Simulation summary

[r²SCAN] monoclinic Cu2CdGeSe2S2 (C2, No. 5): electronic permittivity by r2SCAN = 9.25
[r²SCAN] tetragonal HfTi2NbO (P4/mmm, No. 123), spin-restricted: computed band gap = 0.00 eV
[r²SCAN] orthorhombic ScAlSi (Cmcm, No. 63): bulk modulus = 104 GPa
[r²SCAN] tetragonal Fe2Ir (I4/mmm, No. 139): volume = 13.0 Å³/atom
[r²SCAN] monoclinic K3ErF6 (P21/c, No. 14) (remark: 4f levels left out): computed band gap = 7.41 eV
[r²SCAN] orthorhombic SrAl2SiO3N2 (P212121, No. 19): bulk modulus = 126 GPa
[r2SCAN+rVV10] cubic Mg4Pd5Sb4 (P-43m, No. 215): density = 7.33 g/cm³, energy above competing phases = 13 meV/atom, cohesive energy = 3.76 eV/atom, states at Fermi level = 0.36 per eV per atom
[r²SCAN] monoclinic Ti5TaC3 (C2/m, No. 12): bulk modulus = 207 GPa
[r2SCAN+U] triclinic GeV2O6 (P-1, No. 2): volume = 10.3 Å³/atom
[HSE06, as a correction to r2SCAN+rVV10] tetragonal ordered ZnTe0.25Se0.5S0.25 (I-4, No. 82), (1 0 2) face: ionisation energy by HSE06 at the most stable face = 6.12 eV, electron affinity by HSE06 = 3.69 eV
[the study of a defect in DD-RSH-CAM (with r2SCAN+rVV10's lattice and size correction)] tetragonal BaCu2O2 (I41/amd, No. 141), H interstitial: defect's acceptor level by DD-RSH-CAM, above the valence-band top = 2.88 eV, defect's deepest level by DD-RSH-CAM, from the nearer band edge = 1.41 eV, interstitial hydrogen's donor level below the conduction-band bottom, by DD-RSH-CAM = 1.41 eV, formation energy of interstitial H⁺ at the valence-band top, from H2 gas, by DD-RSH-CAM = -0.44 eV
[r²SCAN] orthorhombic BaLaGa3O7 (Cmm2, No. 35): density = 5.49 g/cm³, energy above competing phases = -7 meV/atom, cohesive energy = 5.54 eV/atom
[r2SCAN, for its lowest face] tetragonal Sr2RhO4 (I41/acd, No. 142): surface energy = 0.67 J/m², work function = 2.89 eV
[RPBE] hexagonal ZrTi2N (P63/mmc, No. 194), (0001) face, slab: large: adsorption energy of H by RPBE = -1.26 eV, adsorption energy of OH by RPBE = -2.304 eV, adsorption energy of H less that of OH by RPBE = 1.04 eV
[r²SCAN] cubic Ta2WRe (Fm-3m, No. 225): net moment = 0.00 μB/atom
[HSE06 with spin-orbit coupling] monoclinic CeTi2O6 (C2/c, No. 15): excess of the least direct gap over the band gap by HSE06 with spin-orbit coupling = 0.00 eV, narrowing of HSE06's band gap by spin-orbit coupling = 0.12 eV